- Au3Ag2In [#187]: PBEsol compression modulus 122 GPa
- Y2ZrC3 [#139]: r²SCAN formation enthalpy -0.4 eV/atom
- rock-salt thallous bromide: AFQMC cohesion energy 2.841 eV/atom [measured: TlBr (Pm-3m): cohesive energy = 2.4 eV per atom]
- Cs2SI4 [#139]: r2SCAN+D4 (remark: doubtful) hole conductivity effective mass (directional harmonic mean) 5.657 m_0
- NbMo4Si [#38], uniaxial strain ε = -1% along [001]: r²SCAN distance from Si to its farthest first-shell neighbor 3.250 angstrom, average lateral strain 0.366 %
- Ti4RhAg [#123]: MACE-MPA-0 (machine-learned potential) stiffness matrix element C44 86.76 GPa, ν_H 0.323, isotropic aggregate V_P 5.646 km/s, transverse elastic wave velocity in the polycrystal 2.887 km/s, Debye temperature from elastic constants 379.4 K
- BaMnWO6 [#149], uniaxial ε_[11-20] = +2%, ε_⊥ = 0: r²SCAN net magnetic moment μ 0.3 Bohr magnetons per atom
- Pb2Sn2S3Se [#8]: r²SCAN (remark: without LO-TO splitting) ω_max(Γ) 211 cm⁻¹
- Cu2Ti4SbP5 [#42]: r²SCAN V/N 15 Å3/atom
- Nb2Sn [Cmmm]: optB88-vdW compression modulus 144 GPa
- Ruddlesden-Popper Ba2ZrO4 [#139], -1.5% (001) biaxial strain: RS-DDH+SOC calculated bandgap energy 5.4 eV
- Zn4SeS2Te [#8]: PET-OMat-S (machine-learned potential) V/N 23 Å3/atom
- Ga3BP4 [#160], uniaxial strain ε = +2% along [0001]: PBEsol (remark: doubtful) mean electronic dielectric constant ε_∞ 10.83, long-wavelength refractive index n_∞ averaged over polarisation directions 3.292
- SrLu2S2H4 [#139]: PBEsol isotropic shear modulus μ (Hill approximation) 58.75 GPa, VRH-averaged elastic modulus E 141.6 GPa, stiffness matrix element C11 166.1 GPa, stiffness matrix element C12 37.77 GPa, stiffness matrix element C13 46.72 GPa, stiffness matrix element C33 129.7 GPa
- ScMnNi2 [#123]: PBEsol (remark: doubtful: it relaxed to a cell whose proportions differ from the given one's by over 8%) electronic DOS in a window of about ±0.4 eV centered on the Fermi energy 0.679 states/eV per atom, spin polarization P close to the Fermi level -64.55 %, largest normal-mode wavenumber at the simulation cell's Brillouin-zone center 294.4 cm⁻¹, largest atomic spin magnetic moment 3.308 μB
- CuAuIn2 [#123], under 10 GPa pressure: PBEsol (remark: doubtful) average Fermi velocity 9.748 10⁵ m/s